Simulation summary

Within DFT-r2SCAN, the C-H pair (interstitial C and interstitial H) in Ru (P63/mmc) (96-site supercell, 5.16 Å apart, sharing no host neighbours, C beside 6 Ru, H beside 6 Ru) (remark: not checked against measurements) is found to have a binding energy of the complex (positive if association is favoured) of -0.006 eV.